reaction MoO2Cl2(g) + 3 SiH4(g) → Mo(s) + SiCl2(g) + 2 SiH3OH(g) + 2 H2(g) | CCSD(T) with measured sublimation enthalpies | enthalpy of reaction at 298 K -2.15 eV